Simulation summary

Formula & Space group & Method & Result \\
\hline
double perovskite Ba2DyReO6 & - & DFT-r2SCAN & Ba 5d PDOS at E_F (states/eV/Ba atom) 0.081; Dy 5d PDOS at E_F (states/eV/Dy atom) 0.094; Re 5d PDOS at E_F (states/eV/Re atom) 2.35; O 2p PDOS at E_F (states/eV/O atom) 0.23 \\
YCu2Zn10 & Fmmm & DFT-r2SCAN & Y 4d PDOS at E_F (states/eV/Y atom) 1.01; Cu 3d PDOS at E_F (states/eV/Cu atom) 0.096; Zn 3d PDOS at E_F (states/eV/Zn atom) 0.008 \\
La2GeBi & Cmcm & r²SCAN+rVV10 & La 5d PDOS at E_F (states/eV/La atom) 0.68; La 4f PDOS at E_F (states/eV/La atom) 0.071; Ge 4s PDOS at E_F (states/eV/Ge atom) 0.025; Ge 4p PDOS at E_F (states/eV/Ge atom) 0.44; Bi 6s PDOS at E_F (states/eV/Bi atom) 0.003; Bi 6p PDOS at E_F (states/eV/Bi atom) 0.099 \\
Co2Ni3 & C2/m & DFT-r2SCAN & Co 3d PDOS at E_F (states/eV/Co atom) 0.77; Ni 3d PDOS at E_F (states/eV/Ni atom) 0.97 \\
Fe2Rh3Al & Cmmm & DFT-r2SCAN & Fe 3d PDOS at E_F (states/eV/Fe atom) 1.14; Rh 4d PDOS at E_F (states/eV/Rh atom) 0.27; Al 3p PDOS at E_F (states/eV/Al atom) 0.12 \\
V2NiRh & I4/mmm & DFT-r2SCAN & V 3d PDOS at E_F (states/eV/V atom) 1.25; Ni 3d PDOS at E_F (states/eV/Ni atom) 0.36; Rh 4d PDOS at E_F (states/eV/Rh atom) 0.38 \\
Sc2AgAl9 & P4/mmm & DFT-r2SCAN & Sc 3d PDOS at E_F (states/eV/Sc atom) 0.44; Ag 4d PDOS at E_F (states/eV/Ag atom) 0.10; Al 3p PDOS at E_F (states/eV/Al atom) 0.20 \\
Ba5Sn2 & Ibam & DFT-r2SCAN & Ba 5d PDOS at E_F (states/eV/Ba atom) 0.17; Sn 5s PDOS at E_F (states/eV/Sn atom) 0.006; Sn 5p PDOS at E_F (states/eV/Sn atom) 0.086 \\
Ti5Si2Bi2 & Cmce & DFT-r2SCAN & Ti 3d PDOS at E_F (states/eV/Ti atom) 1.16; Si 3p PDOS at E_F (states/eV/Si atom) 0.092; Bi 6s PDOS at E_F (states/eV/Bi atom) 0.017; Bi 6p PDOS at E_F (states/eV/Bi atom) 0.15 \\
EuMgSi & Pnma & DFT-r2SCAN & Eu 5d PDOS at E_F (states/eV/Eu atom) 0.28; Eu 4f PDOS at E_F (states/eV/Eu atom) 0.81; Si 3p PDOS at E_F (states/eV/Si atom) 0.13 \\
MnCoRhGe & F-43m & DFT-r2SCAN & Mn 3d PDOS at E_F (states/eV/Mn atom) 0.22; Co 3d PDOS at E_F (states/eV/Co atom) 0.21; Rh 4d PDOS at E_F (states/eV/Rh atom) 0.30; Ge 4s PDOS at E_F (states/eV/Ge atom) 0.023; Ge 4p PDOS at E_F (states/eV/Ge atom) 0.19 \\
La3Ni & Pnma & DFT-r2SCAN & La 5d PDOS at E_F (states/eV/La atom) 1.04; La 4f PDOS at E_F (states/eV/La atom) 0.11; Ni 3d PDOS at E_F (states/eV/Ni atom) 0.29 \\
Ba2CoRhO6 & I4/mmm & r²SCAN+U & Ba 5d PDOS at E_F (states/eV/Ba atom) 0.049; Co 3d PDOS at E_F (states/eV/Co atom) 0.21; Rh 4d PDOS at E_F (states/eV/Rh atom) 1.04; O 2p PDOS at E_F (states/eV/O atom) 0.21 \\
Mg2CuAl3 & P63/mmc & DFT-r2SCAN & Cu 3d PDOS at E_F (states/eV/Cu atom) 0.10; Al 3p PDOS at E_F (states/eV/Al atom) 0.29 \\
Co3Ni3Ir & P6_3/m & DFT-r2SCAN & Co 3d PDOS at E_F (states/eV/Co atom) 0.79; Ni 3d PDOS at E_F (states/eV/Ni atom) 0.95; Ir 5d PDOS at E_F (states/eV/Ir atom) 0.37 \\
Sn6Te5Se & C2/m & r²SCAN+rVV10 & Sn 5s PDOS at E_F (states/eV/Sn atom) 0.00; Sn 5p PDOS at E_F (states/eV/Sn atom) 0.008; Te 5s PDOS at E_F (states/eV/Te atom) 0.002; Te 5p PDOS at E_F (states/eV/Te atom) 0.001; Se 4p PDOS at E_F (states/eV/Se atom) 0.001 \\
Mg3TiRh4 & R-3m & DFT-r2SCAN & Ti 3d PDOS at E_F (states/eV/Ti atom) 0.44; Rh 4d PDOS at E_F (states/eV/Rh atom) 0.42 \\
La3Ga4Si2 & C2/m & DFT-r2SCAN & La 5d PDOS at E_F (states/eV/La atom) 0.56; La 4f PDOS at E_F (states/eV/La atom) 0.056; Ga 4s PDOS at E_F (states/eV/Ga atom) 0.009; Ga 4p PDOS at E_F (states/eV/Ga atom) 0.12; Si 3p PDOS at E_F (states/eV/Si atom) 0.089 \\
CaLaTeSe & R3m & r²SCAN+rVV10 & Ca 3d PDOS at E_F (states/eV/Ca atom) 0.28; La 5d PDOS at E_F (states/eV/La atom) 1.15; La 4f PDOS at E_F (states/eV/La atom) 0.17; Te 5s PDOS at E_F (states/eV/Te atom) 0.003; Te 5p PDOS at E_F (states/eV/Te atom) 0.074; Se 4p PDOS at E_F (states/eV/Se atom) 0.066 \\
CaAuZn2Al & Imm2 & DFT-r2SCAN & Ca 3d PDOS at E_F (states/eV/Ca atom) 0.53; Au 5d PDOS at E_F (states/eV/Au atom) 0.090; Zn 3d PDOS at E_F (states/eV/Zn atom) 0.011; Al 3p PDOS at E_F (states/eV/Al atom) 0.69 \\
La2Pt6AlSi & Pmmn & DFT-r2SCAN & La 5d PDOS at E_F (states/eV/La atom) 0.48; La 4f PDOS at E_F (states/eV/La atom) 0.051; Pt 5d PDOS at E_F (states/eV/Pt atom) 0.28; Al 3p PDOS at E_F (states/eV/Al atom) 0.44; Si 3p PDOS at E_F (states/eV/Si atom) 0.51 \\
GaHfTa2N2 & P63/mmc & DFT-r2SCAN & Ga 4s PDOS at E_F (states/eV/Ga atom) 0.059; Ga 4p PDOS at E_F (states/eV/Ga atom) 0.18; Hf 5d PDOS at E_F (states/eV/Hf atom) 0.32; Ta 5d PDOS at E_F (states/eV/Ta atom) 0.75; N 2p PDOS at E_F (states/eV/N atom) 0.13 \\
RbMnP2Se7 & P1 & r²SCAN+rVV10 & Mn 3d PDOS at E_F (states/eV/Mn atom) 0.30; P 3p PDOS at E_F (states/eV/P atom) 0.012; Se 4p PDOS at E_F (states/eV/Se atom) 0.13 \\
NbMo7 & P4/mmm & DFT-r2SCAN & Nb 4d PDOS at E_F (states/eV/Nb atom) 0.31; Mo 4d PDOS at E_F (states/eV/Mo atom) 0.38 \\
ZrPdAl2 & P4/mmm & DFT-r2SCAN & Zr 4d PDOS at E_F (states/eV/Zr atom) 0.63; Pd 4d PDOS at E_F (states/eV/Pd atom) 0.13; Al 3p PDOS at E_F (states/eV/Al atom) 0.18 \\
AcCd & Pm-3m & DFT-r2SCAN & Ac 6d PDOS at E_F (states/eV/Ac atom) 1.58; Ac 5f PDOS at E_F (states/eV/Ac atom) 0.20; Cd 4d PDOS at E_F (states/eV/Cd atom) 0.020 \\
Mn4Pd5Pt4 & I4/m & DFT-r2SCAN & Mn 3d PDOS at E_F (states/eV/Mn atom) 0.19; Pd 4d PDOS at E_F (states/eV/Pd atom) 0.58; Pt 5d PDOS at E_F (states/eV/Pt atom) 0.66 \\
FeRh5Ga6 & Immm & DFT-r2SCAN & Fe 3d PDOS at E_F (states/eV/Fe atom) 0.56; Rh 4d PDOS at E_F (states/eV/Rh atom) 0.23; Ga 4s PDOS at E_F (states/eV/Ga atom) 0.027; Ga 4p PDOS at E_F (states/eV/Ga atom) 0.097 \\
Mn2Pd5Ga & Pbam & DFT-r2SCAN & Mn 3d PDOS at E_F (states/eV/Mn atom) 0.13; Pd 4d PDOS at E_F (states/eV/Pd atom) 0.13; Ga 4s PDOS at E_F (states/eV/Ga atom) 0.073; Ga 4p PDOS at E_F (states/eV/Ga atom) 0.31 \\
Sc2Rh & I4/mcm & DFT-r2SCAN & Sc 3d PDOS at E_F (states/eV/Sc atom) 1.13; Rh 4d PDOS at E_F (states/eV/Rh atom) 0.17 \\
NiAuBi3 & C2/m & DFT-r2SCAN & Ni 3d PDOS at E_F (states/eV/Ni atom) 0.38; Au 5d PDOS at E_F (states/eV/Au atom) 0.075; Bi 6s PDOS at E_F (states/eV/Bi atom) 0.023; Bi 6p PDOS at E_F (states/eV/Bi atom) 0.40 \\
YCu4ZnGa2 & R-3m & DFT-r2SCAN & Y 4d PDOS at E_F (states/eV/Y atom) 0.91; Cu 3d PDOS at E_F (states/eV/Cu atom) 0.11; Zn 3d PDOS at E_F (states/eV/Zn atom) 0.010; Ga 4s PDOS at E_F (states/eV/Ga atom) 0.037; Ga 4p PDOS at E_F (states/eV/Ga atom) 0.52 \\